First-principles data

When Na2Ba2TeF4 [Cmmm] is calculated with r²SCAN+rVV10, the energy relative to competing phases is 47 meV per atom. We ran r2SCAN on Li6BaCu3 [P6/mmm] and found that its energy relative to competing phases is 1 meV per atom and its DOS(EF) is 0.44 per eV per atom. When Ra2P2S6 [P-1] is calculated with r²SCAN+rVV10, the energy relative to competing phases is -63 meV per atom. We ran r2SCAN on LiGa2Al2 [I4/mmm] and found that its energy relative to competing phases is 17 meV per atom and its DOS(EF) is 0.17 per eV per atom. When SnSiF6 [P1] is calculated with r2SCAN, the energy relative to competing phases is 23 meV per atom. We ran r2SCAN on NaY2AgS4 [P2/m] and found that its energy relative to competing phases is 21 meV per atom. When Li3PO2S2 [P21/c] is calculated with r²SCAN+rVV10, the energy relative to competing phases is 14 meV per atom. When CrSeCl [Pmma] is calculated with r²SCAN+rVV10, the energy relative to competing phases is 52 meV per atom. When NaPdAg6 [Fm-3m] is calculated with r2SCAN, the energy relative to competing phases is 41 meV per atom and the DOS(EF) is 0.26 per eV per atom. We ran r²SCAN+rVV10 on CaBrCl (calcium bromide chloride) [Pmn2_1] and found that its energy relative to competing phases is 35 meV per atom. We ran r²SCAN+rVV10 on RbYHgS3 [P2_1/m] and found that its energy relative to competing phases is 92 meV per atom. When LiIrS2 [P-3m1] is calculated with r2SCAN, the energy relative to competing phases is -7 meV per atom. When Cu2TeSe [P4mm] is calculated with r2SCAN, the energy relative to competing phases is 22 meV per atom and the DOS(EF) is 0.64 per eV per atom. When Cs2SrHgSb2 [Pmc2_1] is calculated with r²SCAN+rVV10, the energy relative to competing phases is 35 meV per atom. We ran r2SCAN on Li5OBr3 [Immm] and found that its energy relative to competing phases is 25 meV per atom. When LiNb2Se4 [P-3m1] is calculated with r²SCAN+D4, the energy relative to competing phases is 25 meV per atom. When SbOCl (antimonyl chloride) [P2_1/m] is calculated with r²SCAN+D4, the energy relative to competing phases is 22 meV per atom. When TiRuRhIn [R-3m] is calculated with r2SCAN, the energy relative to competing phases is 15 meV per atom and the DOS(EF) is 0.13 per eV per atom. We ran r²SCAN+rVV10 on Lu3Ni3Pb2 [Cmcm] and found that its energy relative to competing phases is 33 meV per atom and its DOS(EF) is 0.56 per eV per atom. When Ca3GaN3 [Imm2] is calculated with r2SCAN, the energy relative to competing phases is 23 meV per atom. When LiLaSb2 [P2_1/m] is calculated with r2SCAN, the energy relative to competing phases is -38 meV per atom and the DOS(EF) is 0.12 per eV per atom. When K2Si4O9 (potassium tetrasilicate) [P-3] is calculated with r2SCAN, the energy relative to competing phases is 21 meV per atom. We ran r2SCAN on Rb2PbGeBr6 [Pc] and found that its energy relative to competing phases is 7 meV per atom. We ran r2SCAN on Ti2RuRh [Fm-3m] and found that its energy relative to competing phases is 31 meV per atom and its DOS(EF) is 0.83 per eV per atom.